Crystal; Symmetry; Functional; Result
Zn₆Cd₂Se₅STe₂; Cm; HSE06; formation energy referenced to the Imm2 phases of CdZn₃Se₃Te and CdZn₃S₃Te 1.510 meV atom⁻¹
MnYC₂; P6₃/mmc; MVS; "D(E) averaged from about 0.4 eV below to about 0.4 eV above EF 0.319 states/eV per atom; spin polarisation in the vicinity of the Fermi level 2.01 %; maximum site-projected spin moment 3.283 μ_B"